First-principles data

1. trigonal Pt2HfO6 (P-31m, #162): r2SCAN volume per atom 11 A^3/atom
2. cubic MgS2 (Pa-3, #205): r²SCAN+rVV10 density 2.61 g/cm³, signed distance to the hull of all other phases (positive above) -5 meV/atom, cohesive energy 3.79 eV atom⁻¹